Crystal	Space group	Case	Method	Volume [Å³ per atom]
BaPbW2O8	I-4m2	-	HSE06	18.5
Ca4NBiTe	Cmcm	-	PBEsol	25.8
Ga2Al2PAs3	Fmm2	(001) in-plane biaxial strain of -0.75%	OFR2	21.8
La2AuGe	Fm-3m	-	r2SCAN	26.9
BaZrN2	I-42d	-	SOGGA	18.7
ZrRuPtZn	Pmmm	-	HSE06	15.5
Cs3LaLu2S6	Cm	-	PBEsol	28.3
CdSnSSe	P-6m2	-	mBEEF	24.3